Calculated properties

r2SCAN+U predicts that Mn4B6O12Te (space group I-43m, #217) has a density of 4.04 g/cm³ and an energy above competing phases of 24 meV/atom.